GGA-PBEsol predicts that Nb3CoFe2 in P4/mmm has a reflectivity at 589 nm of 57.23 %, a refractive index n (λ = 589 nm) of 3.696, a k at 589 nm of 3.538, a refractive index n (λ = 193 nm) of 0.882 and a k at 193 nm of 2.446.
GGA-PBEsol gives Sc2Mn3Fe in P63/mmc an electronic DOS in a window of about ±0.4 eV centered on the Fermi energy of 1.122 states/eV per atom, a spin polarization ratio near the Fermi energy of 3.24 %, a G_Hill of 54.74 GPa, a modulus of elasticity (Hill average) of 149.0 GPa, a single-crystal elastic constant C11 of 252.4 GPa and a single-crystal elastic constant C12 of 161.8 GPa.